First-principles data

tetragonal BaOs<sub>2</sub>P<sub>2</sub> (I4/mmm) by optB86b-vdW => net magnetization 0.00 μB/atom
tetragonal F<sub>4</sub>PoSr (I4/mcm) by DFT (r2SCAN) => net magnetization 0.00 μB/atom
trigonal AlH<sub>6</sub>NaOs (P312) by r2SCAN+rVV10 => net magnetization 0.00 μB/atom
B-Ho<sub>2</sub>O<sub>3</sub> by DFT (r2SCAN) (remark: 4f moments left out) => net magnetization 0.00 μB/atom